Calculated properties

## Cd₈SSeTe₆ [Pmm2]
PET-OMAD-S (machine-learned potential) results
lowest ω_opt(Γ) (< 0 if imaginary): 19.58 1/cm

## ordered Si₂.₅Ge₀.₅P₄ [Pm]
PET-OMAD-S (machine-learned potential) results
lowest ω_opt(Γ) (< 0 if imaginary): -160.7 1/cm

## AlBNP [P-6m2], +1.5% shear, axes [1-100] and [11-20]
PET-MAD-S 1.6+D3(BJ) (machine-learned potential) results
lowest ω_opt(Γ) (< 0 if imaginary): 47.92 1/cm

## half-Heusler PtYSb
PET-OMat-S (machine-learned potential) results
lowest ω_opt(Γ) (< 0 if imaginary): 122.2 1/cm

## Cd₆S₄SeTe [P3m1]
PBEsol results
lowest ω_opt(Γ) (< 0 if imaginary): 19.98 1/cm

## NbSiC₂ [P6₃mc]
PET-OMat-S (machine-learned potential) results
lowest ω_opt(Γ) (< 0 if imaginary): 65.17 1/cm

## Ga3Al3As5Sb [P3m1], +1% biaxial strain in the (0001) plane
PET-OMat-S (machine-learned potential) results
lowest ω_opt(Γ) (< 0 if imaginary): 37.61 1/cm

## tetragonal TlS [I4/mcm], constrained to the TlSe lattice
PET-OMat-S (machine-learned potential) results
lowest ω_opt(Γ) (< 0 if imaginary): -29.15 1/cm